DFT results

Calculations on the (01-15) face of InCdPS [R3m] with r²SCAN+rVV10 (remark: may be polar) yield a surface energy per unit area of 0.95 J m⁻².